{"formula": "Mg4IrPtAl2 intermetallic", "sg": "P-6m2, hexagonal", "case": "-1% equibiaxial strain in (0001)", "xc": "r²SCAN+rVV10", "theoretical energy gap [eV]": 0.00}
{"formula": "Ti2InN MAX phase", "case": "+1.5% equibiaxial strain in (0001)", "xc": "DFT (LDA)", "theoretical energy gap [eV]": 0.00, "measured": "unstrained Ti2InN (Cr2AlC type, P63/mmc): band gap = 0 eV (a metal, no gap)"}
{"formula": "C12H4I4Se2S4", "sg": "P-1, triclinic", "case": "at 8 gigapascals", "xc": "hybrid DFT (HSE06)", "theoretical energy gap [eV]": 0.23}
{"formula": "Au3In4Sn intermetallic", "sg": "P4mm, tetragonal", "xc": "rSCAN", "theoretical energy gap [eV]": 0.00}
{"formula": "ZnS (zinc sulfide)", "sg": "P63mc, hexagonal", "case": "+1.2% axial strain in the [11-20] direction", "xc": "hybrid DFT (HSE06)", "theoretical energy gap [eV]": 3.35, "measured": "unstrained ZnS (zinc-blende, F-43m): band gap = 3.67 eV (298 K, direct, optical absorption)"}
{"formula": "Y4Sb3S", "sg": "Pmm2, orthorhombic", "case": "+1.5% equibiaxial strain in (100)", "xc": "hybrid DFT (HSE06)", "theoretical energy gap [eV]": 0.00}
{"formula": "Rb2PbF2I4", "sg": "I4/mmm", "xc": "r²SCANh", "theoretical energy gap [eV]": 1.26}
{"formula": "Ti5Nb4Ir", "sg": "P4/mmm", "xc": "hybrid DFT (HSE06)", "remark": "doubtful: it relaxed to a cell whose proportions differ from the given one's by over 8%", "theoretical energy gap [eV]": 0.00}
{"formula": "CuInSnTeSe3", "sg": "P1, triclinic", "case": "+2.4% axial strain in the [010] direction", "xc": "hybrid DFT (HSE06)", "theoretical energy gap [eV]": 1.26}
{"formula": "LaF2I", "sg": "R-3m, rhombohedral", "case": "+3% equibiaxial strain in (0001)", "xc": "DD-r²SCANH", "theoretical energy gap [eV]": 5.99}
{"formula": "Ag3MnF7", "sg": "Cm", "xc": "optB88-vdW", "theoretical energy gap [eV]": 0.95}
{"formula": "SnPbGe4Si10", "sg": "Amm2, orthorhombic", "case": "+1.5% biaxial strain in (010), no Poisson relaxation", "xc": "r²SCANh", "theoretical energy gap [eV]": 0.97}
{"formula": "Y2S3 (yttrium sulfide)", "sg": "P-3m1, trigonal", "xc": "DFT-PBEsol", "theoretical energy gap [eV]": 1.60, "measured": "Y2S3 (monoclinic, P21/m): band gap = 2.58 eV"}
{"formula": "Zr4NiSi4 (zirconium nickel silicide)", "sg": "C2/m, monoclinic", "xc": "HSE12s", "theoretical energy gap [eV]": 0.00}
{"formula": "ZrNbSe2Te2", "sg": "P3m1", "xc": "BEEF-vdW", "theoretical energy gap [eV]": 0.00}
{"formula": "C3H3BrN2O3", "sg": "P21/m, monoclinic", "case": "+1% equibiaxial strain in (001)", "xc": "HISS", "theoretical energy gap [eV]": 4.72}
{"formula": "NaCaInF6 (sodium calcium indium fluoride)", "sg": "P3, trigonal", "xc": "r²SCAN+rVV10", "theoretical energy gap [eV]": 5.25}
{"formula": "CAsF5N2OTe2", "sg": "P21/c, monoclinic", "xc": "r²SCAN+rVV10", "theoretical energy gap [eV]": 1.51}
{"formula": "Cu2InAlS2TeSe", "sg": "P1, triclinic", "xc": "TPSSh", "theoretical energy gap [eV]": 1.35}
{"formula": "MgScAlTe4 (magnesium scandium aluminum telluride)", "sg": "I-4, tetragonal", "case": "+1% axial strain in the [110] direction", "xc": "DFT-PBEsol", "theoretical energy gap [eV]": 1.30}
{"formula": "CsIBr6", "sg": "P-1, triclinic", "case": "P1 starting geometry", "xc": "DFT (r2SCAN)", "theoretical energy gap [eV]": 1.94}
{"formula": "C2Cl3N", "sg": "P21/c, monoclinic", "case": "at 1.5 gigapascals", "xc": "B3LYP+SOC", "theoretical energy gap [eV]": 6.07}
{"formula": "Fe6GaTl", "sg": "P4/mmm", "case": "-1.5% biaxial strain in the (001) plane", "xc": "hybrid DFT (HSE06)", "theoretical energy gap [eV]": 0.00}
{"formula": "Si4CSn3", "sg": "Pmm2", "case": "+1% biaxial strain in the (001) plane", "xc": "hybrid DFT (HSE06)", "theoretical energy gap [eV]": 0.00}